Calculated properties

Crystal  Symmetry  System  Method  Remark  Result
oxygen vacancy defect in a monoclinic-phase HfO$_2$(010) capacitor with top and bottom TiN(001) electrodes and 3.7 more oxygen atoms per nm²  -  3-fold Hf-coordinated site in m-HfO$_2$, 10.0 Å from the electrode's outermost plane at interface 1, 9.4×10¹³ cm⁻²  r²SCAN  one site in one model; includes a wider rearrangement of the stack; not checked against measurements  formation energy at the electrode's Fermi level (against O2 molecules) 6.27 eV; scavenging energy to move this site's O into the electrode (negative if favourable) (on an inner site of the electrode's N, which is pushed towards the interface or into it) 7.19 eV; scavenging energy to move this site's O into the electrode (negative if favourable) (in a vacancy of N that the electrode already has) 1.92 eV; energy to move this site's O to the nearer interface (negative if favourable) 3.95 eV
N on O's site in amorphous In-Ga-Zn oxide (In:Ga:Zn = 2:1:3)  -  at an O site originally bonded to Zn at 1.98 Å, Zn at 2.08 Å, In at 2.17 Å, In at 2.22 Å  HISS  a learned potential made the glass; not checked against measurements, and a related check on crystals missed; one site in one model  reaction energy of filling the O vacancy (negative if favourable) (from ½N2, charge 0 when empty and -1 when filled, Fermi level at the conduction band minimum) -0.30 eV; reaction energy of filling the O vacancy (negative if favourable) (from ½N2, charge +2 when empty and -1 when filled, Fermi level at the conduction band minimum) -0.63 eV
initially bare Pt(110), after adsorbing 4.6 Cl per nm²  -  reaction Cl(g) → Cl(surface), 0.87 nm² cell  RPBE//r2SCAN+rVV10  r2SCAN+rVV10 missed its lab check; its electronic state is in doubt; r2SCAN+rVV10's magnetism here may be an artefact  mean reaction energy (from zero up to this coverage) -2.86 eV
the gas-phase dissociative electron attachment e⁻ + TaCl4(NH2) → TaCl4⁻ + NH2  -  -  B2GP-PLYP-D3(BJ)//ωB97X-D3(BJ)  not checked against measurements; a ground state's spin is unsure  thermochemical threshold energy at 0 K 1.99 eV
RhH(CO)* fragmentation step giving RhH* + CO* on an Rh(111) slab  -  -  harmonic transition-state theory on optB88-vdW//rev-vdW-DF2  the same calculation in rev-vdW-DF2 missed its lab check on barriers  log10 of the forward rate constant in s⁻¹ (200 °C) 10.6; log10 of the forward rate constant in s⁻¹ (300 °C) 11.1; log10 of the forward rate constant in s⁻¹ (400 °C) 11.4; log10 of the backward rate constant in s⁻¹ (300 °C, per site at unit coverages) 11.3
platinum zinc phosphide (Pt$_5$ZnP)  P4/mmm  geometry optimized at the r²SCAN level  LAK  -  ballistic conductance per area (across the (001) plane) 0.486 ×10¹⁵ S/m²; ballistic conductance per area (across the (100) plane) 0.494 ×10¹⁵ S/m²; ballistic conductance per area (across the (110) plane) 0.496 ×10¹⁵ S/m²; ballistic conductance per area (across the (101) plane) 0.503 ×10¹⁵ S/m²; ballistic conductance per area (across the (111) plane) 0.504 ×10¹⁵ S/m²
wurtzite AlN co-doped with Ca (16.7% of cation sites) and Ti (16.7% of cation sites)  -  (0001) growth plane, 0% biaxial strain, disorder represented by a single quasi-random Al$_{32}$Ca$_8$Ti$_8$N$_{48}$ supercell  GGA-PBEsol  the same calculation in r2SCAN+rVV10 missed its lab check  electromechanical coupling kt² 8.9 %
NH$_2$/NH-terminated amorphous Si$_3$N$_4$ (4.3 NH$_2$/nm², 4.3 NH/nm²)  -  reaction N-H* + HfCl4 → N-HfCl3* + HCl at a full inhibitor layer of trichloro(propyl)silane (bound by Si(nPr)Cl3 + H* → SiC3H7Cl2* + HCl; 2.6 per nm²), less one molecule per cell,, 1.16 nm² periodic slab model  r2SCAN+rVV10  not checked against measurements; its edge-sharing tetrahedra may be unusually reactive; one patch of a glass that a learned potential made; the slab has a lower form  reaction energy (from the separated reactants to the separated products) 0.87 eV
bixbyite In$_2$O$_3$  Ia-3  H interstitial defect next to a F interstitial defect, charge +1, spin 1/2, about C1 symmetry, nucleus: O with 4 In at 2.09 to 2.40 Å, 2.45 Å from the atom with the most spin  HSE  the defect's images may have set the spin's place  isotropic ¹⁷O hyperfine coupling a -29.0 MHz; axial ¹⁷O hyperfine coupling b (A∥ = a + 2b) -67.4 MHz; quadrupole coupling eQVzz/h of ¹⁷O -7.10 MHz; field-gradient asymmetry η 0.24; net spin on the atom (in its Voronoi cell) 0.415 electrons; net s spin on the atom (in its PAW sphere) 0.007 electrons
regular Ga-O bonding site near the all-amorphous interface of HfO$_2$ on InGaZnO$_4$  -  1.4 Å into the amorphous InGaZnO4 from interface 2, total charge 0, reaction: among the atoms of Ga-O + H2, a step that breaks Ga-O and H-H and forms Ga-O, In-H, Zn-O and O-H  HISS  one path at one site in one model; not checked against measurements  energy of the initial state relative to the neutral site alone and H2 in the gas 1.39 eV; energy of the final state relative to the neutral site alone and H2 in the gas 1.21 eV
a-In–Ga–Zn–O with cation ratio In:Ga:Zn = 2:3:1  -  O atom (neighbours Ga at 1.81 Å (which has 4 O), Ga at 1.87 Å (3 O), In at 2.24 Å (5 O); 2.45 Å from the defect) at an O vacancy holding one H (charge +1; as H on metal; the missing O was bonded to 2 In and 1 Ga; nearest metals Ga at 1.7 Å, In at 2.1 Å, In at 3.3 Å, In at 3.5 Å and Ga at 3.6 Å)  r2SCAN ΔSCF  not checked against measurements; a learned potential made the glass; without the cell's charged background, about 0.2 eV higher per unit of positive charge  core-level O 1s binding-energy shift (relative to its element's mean in the defect-free film) 0.40 eV
an isolated pair of neutral H and Ba atoms  -  lowest electronic state found, spin-unrestricted  scalar-relativistic r2SCAN  -  expectation value of S² (0.25 Å apart) 0.76; expectation value of S² (0.3 Å apart) 0.76; expectation value of S² (0.35 Å apart) 0.78; expectation value of S² (0.4 Å apart) 1.04; expectation value of S² (0.45 Å apart) 1.03; expectation value of S² (0.5 Å apart) 0.84
low-cristobalite SiO$_2$(101) (single-silanol coverage: 4.9 nm⁻²)  -  band of the rock of CH3 bonded to N (mixed with the antisymmetric deformation of CH3 bonded to N; the highest in wavenumber of 3 such; 2 modes per cell) at the reacting site after the step O-H* + HfCp(NMe2)3 → O-Hf(C5H5)(NMe2)2* + HNMe2, slab model with a cell area of 1.6 nm²  r2SCAN+rVV10  such values missed their lab check in r2SCAN+rVV10; the product may have lower forms  harmonic wavenumber of the band's lowest mode 1259 cm-1; harmonic wavenumber of the band's highest mode 1289 cm-1
germanium (space group Fd-3m) with a substitutional aluminum concentration of 1.4×10²¹ atoms/cm³ (3.12 at.%)  -  periodic charge-neutral doping, pristine r2SCAN lattice constants, SOC not included, using the L-valley conduction band edge  r²SCAN  not checked against measurements  Fermi level below the valence band edge 0.471 eV; Fermi level below the conduction band edge 0.925 eV
Si(100)-(2×1), with one H on each dimer atom  -  surface Si atom (bonded to Si, and to 2 F and N of the adsorbate; 1.2 Å above the adsorbate-free surface's top heavy atom) beside reacted NF3 (split into FN (on Si) and 2 × F (on Si)), coverage 0.85 per nm²  PBEsol ΔSCF on r2SCAN+rVV10 geometries  other products may be lower  core-level Si 2p3/2 binding energy (from the vacuum level of the adsorbate-free surface, calibrated to one measured line) 106.73 eV; core-level Si 2p3/2 binding-energy shift (relative to the substrate's own line) 2.74 eV
low-density a-InGaZnO$_4$ (ρ = 5.53 g/cm³)  -  In atom (bonded to 5 O; 2.78 Å from the defect) at interstitial H (charge -1; as a hydroxyl; nearest metals Ga at 2.4 Å, In at 2.8 Å, In at 2.8 Å, Ga at 2.9 Å and Zn at 2.9 Å)  r²SCAN  not checked against measurements; a learned potential made the glass; it may ionize in a larger cell; metals trap two of the electrons, and in HSE06 such forms are almost never as stable as charge +1; includes a lasting rearrangement of the glass; without the cell's charged background, about 0.2 eV higher per unit of positive charge; with the core hole its sign may differ  initial-state In 1s binding-energy shift (relative to its element's mean in the defect-free film) 0.26 eV; initial-state In 1s binding-energy shift (relative to the same atom without the defect) 0.20 eV